Calculated properties

r2SCAN predicts that Tl4Si5O12 (space group C2/c, monoclinic) has an out-of-plane hole effective mass (⊥ ab) of 1.6 m_0 and a hole effective mass along [100] of 9.7 m_0.
r2SCAN gives TiZn2F8 (space group C2/m, monoclinic) a hole effective mass m_h* at 5° from the (001) normal of 1.6 m_0 and a hole effective mass at 5° from the a axis of 4.6 m_0.